1. thermal ALD of TaSi2 on Si-terminated TaSi2(10-12) from Ta((CH3)3CN)(N(CH3)2)3, then SiHCl3, then H2, doses: 10 Pa for 2 s then 100 Pa for 10 s then 100 Pa for 10 s, with 5 s purges: a mean-field microkinetic model on optB88-vdW//rev-vdW-DF2 (worse than guessing on published processes) (remark: this model missed its lab check; growth from the precursor alone may be false; the model has no sink for the precursor's carbon, so any that stays limits growth; saturation is unsure, as dense layers rebuild the surface; etching, with solid TaN favoured; that may be false, as this functional puts deposition too far uphill; the amount may depend on the film's assumed reach; the precursor alone deposits more if its residues can form a compound) net Si deposition per ALD cycle at 400 °C -5.6 atoms/nm², net Ta deposition per ALD cycle at 400 °C -2.8 atoms/nm²
2. W(C$_6$H$_6$)$_2$/SiH$_4$ thermal ALD of WSi$_2$ (W(C$_6$H$_6$)$_2$ dosed first) on Si-terminated t-WSi$_2$(112) (t = tetragonal), doses: 10 Pa for 2 s then 100 Pa for 10 s, with 5 s purges: a mean-field microkinetic model on RPBE//rev-vdW-DF2 (worse than guessing on published processes) (remark: this model missed its lab check; the model has no sink for the precursor's carbon, so any that stays limits growth; saturation is unsure, as dense layers rebuild the surface; no growth of WSi2; that may be false, as this functional puts deposition too far uphill; not yet steady) net Si deposition per ALD cycle at 300 °C 0.0079 atoms/nm², net W deposition per ALD cycle at 300 °C 0.00 atoms/nm²
3. thermal atomic layer deposition of TiSi$_2$ on the Si-terminated (111) surface of C54-TiSi$_2$ by sequential exposure to Ti(C$_6$H$_6$)$_2$, Si$_2$Cl$_6$ and H$_2$, doses: 10 Pa for 2 s then 100 Pa for 10 s then 100 Pa for 10 s, with 5 s purges: a mean-field microkinetic model on optB88-vdW//rev-vdW-DF2 (worse than guessing on published processes) (remark: this model missed its lab check; the model has no sink for the precursor's carbon, so any that stays limits growth; saturation is unsure, as dense layers rebuild the surface; no growth of TiSi2, with solid SiC favoured; that may be false, as this functional puts deposition too far uphill; not yet steady) net Si deposition per ALD cycle at 200 °C 0.00 atoms/nm², net Ti deposition per ALD cycle at 200 °C 0.00 atoms/nm², net Si deposition per ALD cycle at 300 °C 0.015 atoms/nm², net Ti deposition per ALD cycle at 300 °C 0.00 atoms/nm², net Si deposition per ALD cycle at 400 °C 0.0074 atoms/nm², net Ti deposition per ALD cycle at 400 °C 0.00 atoms/nm²